DFT results

## (100)-oriented Si substrate (2×1, every dimer atom bonded to one H) relative to an amorphous SiO2 substrate (4.1 OH/nm²), initial uptake of dicarbonyl(methylcyclopentadienyl)(nitrosyl)molybdenum with no inhibitor, gas-phase precursor at a pressure of 10 Pa
transition-state theory on r2SCAN+rVV10 (no better than guessing on published processes) results
remark: this method missed its lab check on sticking probabilities; first steps on ideal surfaces, not a film's selectivity; one patch of a glass that a learned potential made; the slab has a lower form; this approach missed its lab check on selectivity
base-10 logarithm of the ratio of uptake rates on H-passivated Si versus SiO2 at 150 °C: -3.5
base-10 logarithm of the ratio of uptake rates on H-passivated Si versus SiO2 at 250 °C: -2.8
base-10 logarithm of the ratio of uptake rates on H-passivated Si versus SiO2 at 350 °C: -2.4